Si vacancy near the interface of SiO2 on the (0001) and (000-1) faces of 4H-SiC, 0.7 Å into the 4H-SiC from interface 1, the Si face, (0001), of 4H-SiC against SiO2, at a site bonded to 3 C + 1 O by HISS (remark: one site in one model; the defect moves or rebonds away from this site; includes a wider rearrangement of the stack; not converged with the cell's size; the same calculation in HSE06 missed its lab check) => transition level above valence band of 4H-SiC (0/-2) 2.56 eV